Computed values

According to PBEsol at r2SCAN's lattice, a C–vacancy defect pair (C_{As}–V_{B}) in cubic BAs (charge 0, C3v symmetry) (remark: another spin is lower in r2SCAN) has a C–B separation averaged over 3 neighbours of the defect's carbon atom (64-site supercell, single-k-point sampling) of 1.617 Å.